Computed values

| Formula | Symmetry | Theory | Remark | E_hull [meV atom⁻¹] | Crystal density [g/cm³] | ΔH_f (incl. SOC) [eV per atom] |
|---|---|---|---|---|---|---|
| Na3Pr2TbTe6 | No. 12 | r2SCAN+rVV10 | 4f levels left out | 2 | 5.41 | -1.560 |